Computed values

compound	symmetry	method	largest site-resolved magnetic moment [μ_B]	magnetisation μ<sub>0M</sub> [T]	magnitude of the spin polarization at the Fermi level [%]	ferromagnetic stabilization energy relative to the lowest competing magnetic order [meV per magnetic atom]
NbGdN<sub>2</sub>	P6<sub>3</sub>/mmc	r2SCAN meta-GGA	6.87	1.64	100	1